Task: estimate the HSE06+D3 result for a sheet of LuOBr (lutetium oxybromide) [R$\bar{3}$m, rhombohedral] (2 layers).
Answer: E$_{vac}$ − E$_{VBM}$ 7.98 eV

Task: estimate the vdW-DF3-opt1 result for the (010) surface of SrCF [C2/m] (8.1 Å film).
Answer: E$_{vac}$ − E$_{VBM}$ 4.83 eV

Q: What does HSE06 give for Sr$_2$TeBr$_2$ (11$\bar{2}$0) [P$\bar{3}$m1, trigonal] (7.1 Å film)?
A: The E$_{vac}$ − E$_{VBM}$ is 5.04 eV.

Q: What does LDA give for ordered CdS$_{0.4}$Te$_{0.6}$ (100) [Imm2, orthorhombic] (8.8 Å film)?
A: The E$_{vac}$ − E$_{VBM}$ is 5.68 eV.

Q: What does HSE06 give for ordered In$_{0.2}$Al$_{0.8}$As$_{0.6}$Sb$_{0.4}$ (010) [Cm, monoclinic] (8.4 Å film)?
A: The E$_{vac}$ − E$_{VBM}$ is 5.54 eV.

Task: estimate the HISS result for a sheet of GaGeSe [R-3m] (1 layer).
Answer: E$_{vac}$ − E$_{VBM}$ 5.60 eV

Task: estimate the r2SCAN+rVV10 result for the (100) surface of Ca2MgPAs [Cmc21] (8.4 Å film).
Answer: E$_{vac}$ − E$_{VBM}$ 3.87 eV

Q: What does PBEsol give for magnesium metagermanate ilmenite (10$\bar{1}$1) (8.2 Å film)?
A: The E$_{vac}$ − E$_{VBM}$ is 5.90 eV.

Task: estimate the r2SCAN result for a (100)-oriented surface of strontium cobalt technetium oxide (Sr$_2$CoTcO$_6$) [I4/m, tetragonal] (8.2 Å film) (remark: not the ground state).
Answer: E$_{vac}$ − E$_{VBM}$ 4.74 eV

Task: estimate the vdW-DF2 result for the (001) surface of Na2ThAg2Se4 [C2/m] (6.9 Å film).
Answer: E$_{vac}$ − E$_{VBM}$ 4.17 eV

Task: estimate the HSE06 result for CuLi$_4$NCl$_2$ (100) [Immm, orthorhombic] (9.0 Å film).
Answer: E$_{vac}$ − E$_{VBM}$ 3.40 eV

Q: What does HSE06 give for GaInNAs (11$\bar{2}$0) [R3m, rhombohedral] (3.7 Å film)?
A: The E$_{vac}$ − E$_{VBM}$ is 5.73 eV.

Q: What does PBEsol give for the (001) surface of scheelite-type KTcO4 [I41/a] (9.4 Å film)?
A: The E$_{vac}$ − E$_{VBM}$ is 7.67 eV.

Task: estimate the MS0 result for ordered Ba$_{0.5}$Sr$_{0.5}$Te (110) [P4/mmm, tetragonal] (13.6 Å film).
Answer: E$_{vac}$ − E$_{VBM}$ 4.52 eV

Q: What does vdW-DF-C09 give for the (010) surface of Cd4ZnS4Se [Imm2] (4.1 Å film)?
A: The E$_{vac}$ − E$_{VBM}$ is 5.76 eV.

Q: What does TASK give for the (11-20) surface of Cd2HgSSe2 [P3m1] (10.6 Å film)?
A: The E$_{vac}$ − E$_{VBM}$ is 5.83 eV.

Task: estimate the TM result for the (100) surface of MgCdZn3Te5 [Imm2] (8.8 Å film).
Answer: E$_{vac}$ − E$_{VBM}$ 5.35 eV

Q: What does PBEsol give for a (10-10) film of rubidium vanadium bromide (RbVBr$_3$) (about 13 Å thick)?
A: The E$_{vac}$ − E$_{VBM}$ is 2.64 eV.

Q: What does r2SCAN give for ordered BeSn$_{0.5}$Ge$_{0.5}$P$_2$ (100) [I$\bar{4}$, tetragonal] (5.3 Å film) (remark: doubtful: the cells may differ in a second way, such as a distortion that only some of them made, so their differences needn't come from the stated change)?
A: The E$_{vac}$ − E$_{VBM}$ is 4.96 eV.

Task: estimate the LDA result for zinc blende lithium chloride (110) (11.5 Å film).
Answer: E$_{vac}$ − E$_{VBM}$ 7.72 eV

Q: What does LDA give for a sheet of GaAl2Te3 [C2/m] (2 layers)?
A: The E$_{vac}$ − E$_{VBM}$ is 4.94 eV.

Q: What does r2SCAN+rVV10 give for a (001)-oriented surface of rubidium cadmium fluoride (Rb$_2$CdF$_4$) [I4/mmm, tetragonal] (20.7 Å film)?
A: The E$_{vac}$ − E$_{VBM}$ is 6.05 eV.

Q: What does LDA give for Cd$_3$S$_2$Te (010) [Fdd2, orthorhombic] (19.2 Å film)?
A: The E$_{vac}$ − E$_{VBM}$ is 5.71 eV.

Q: What does r2SCAN+D3(BJ) give for a (010)-oriented surface of sodium bismuth oxide (Na$_3$BiO$_4$) [P2/c, monoclinic] (13.4 Å film)?
A: The E$_{vac}$ − E$_{VBM}$ is 4.98 eV.

Q: What does sX-LDA give for a (10-10) film of rubidium sodium rhodium bromide (Rb$_2$NaRhBr$_6$) (about 13 Å thick (on the ordered crystal's own axes))?
A: The E$_{vac}$ − E$_{VBM}$ is 6.60 eV.

Q: What does rVV10 give for ordered AlP$_{0.2}$As$_{0.2}$Sb$_{0.6}$ (11$\bar{2}$0) [R3m, rhombohedral] (8.4 Å film)?
A: The E$_{vac}$ − E$_{VBM}$ is 5.15 eV.

Q: What does r2SCAN+D3(BJ)-ATM give for a sheet of InGeS$_3$?
A: The E$_{vac}$ − E$_{VBM}$ is 6.59 eV.

Q: What does rMS-RPBEl give for a (010)-oriented surface of thallium cadmium antimonide (TlCdSb) [Pnma, orthorhombic] (4.9 Å film)?
A: The E$_{vac}$ − E$_{VBM}$ is 3.72 eV.

Q: What does r2SCAN give for ordered Rb$_{0.5}$Li$_{0.5}$Cl (100) [P4/nmm, tetragonal] (9.4 Å film)?
A: The E$_{vac}$ − E$_{VBM}$ is 6.75 eV.

Task: estimate the vdW-DF3-opt2 result for ordered Ga$_{0.2}$Al$_{0.8}$As$_{0.2}$Sb$_{0.8}$ (11$\bar{2}$0) [R3m, rhombohedral] (4.3 Å film).
Answer: E$_{vac}$ − E$_{VBM}$ 5.36 eV

Q: What does revTPSS give for ordered AlP$_{0.4}$As$_{0.4}$Sb$_{0.2}$ (11$\bar{2}$0) [R3m, rhombohedral] (8.0 Å film)?
A: The E$_{vac}$ − E$_{VBM}$ is 5.24 eV.

Q: What does r2SCAN give for BiLaO$_2$Te (100) [I4mm, tetragonal] (8.1 Å film)?
A: The E$_{vac}$ − E$_{VBM}$ is 4.03 eV.